Simulation summary

| Compound | Space group | System | Functional | Remark | ¹¹⁵In HFC tensor principal value closest to zero [MHz] | Indium-115 hyperfine tensor eigenvalue with the second-largest absolute value [MHz] | ¹¹⁵In HFC tensor principal value of greatest magnitude [MHz] |
|---|---|---|---|---|---|---|---|
| bixbyite In2O3 | Ia-3 | Mo on In's site, charge +1, spin 1, on the In site with 6 O at a mean 2.19 Å, about C2 symmetry, nucleus: In with 6 O at 2.13 to 2.26 Å, 3.38 Å from the atom with the most spin, mean of 2 alike | HSE06 hybrid DFT | the isotropic part lacks core polarization | 106 | 106 | 112 |
| InGaZnO4 | P2/m | Li on Zn's site next to W on In's site, Ga and Zn ordered in rows, charge 0, spin 1, on the In site with 6 O at a mean 2.19 Å, about C1 symmetry, nucleus: In with 6 O at 2.15 to 2.25 Å, 3.3 Å from the atom with the most spin | HSE06 hybrid DFT | sensitive to the k-mesh; the isotropic part lacks core polarization | 288 | 289 | 298 |
| zinc-blende InP | F-43m | Ga on P's site, charge -1, spin 1/2, about C1 symmetry, nucleus: In with 1 Ga at 2.55 Å and 3 P at 2.57 to 2.62 Å, 2.55 Å from the atom with the most spin | HSE06 hybrid DFT | the isotropic part lacks core polarization | 187 | 195 | 263 |